DFT results

| Formula | Space group | System | Functional | Result |
|---|---|---|---|---|
| ZrTiO4 | I-4m2 | (100) surface, 9.7 Å film | PBEsol | mean distance to the nearest neighbour 1.926 Å; distance between the film's outermost nuclei 8.752 Å; shortest distance between two atoms 1.757 Å |
| β-zirconium chloronitride | - | 2D form, layer number N = 1 | PBE+D3(BJ) | mean distance to the nearest neighbour 2.337 Å; height between the outermost atoms 6.242 Å; lattice constant a 3.601 Å |
| TiHfCN(110) | P4/mmm | 6.7 Å slab | PBE | mean distance to the nearest neighbour 2.167 Å; distance between the film's outermost nuclei 4.504 Å; shortest distance between two atoms 2.068 Å |
| NiAgIn4(100) | I422 | 10.2 Å slab | PBE | mean distance to the nearest neighbour 2.704 Å; distance between the film's outermost nuclei 8.790 Å; shortest distance between two atoms 2.636 Å |